Calculated properties

formula & symmetry & functional & result \\
\hline
HfZrRh & P4/nmm & r2SCAN meta-GGA & CIELAB lightness 81; color coordinate a* -3; CIE b* 6; chroma (C*_ab) 7 \\
ZrTiCo2 & Cmcm & r2SCAN meta-GGA & magnetization M 0.47 μB per atom \\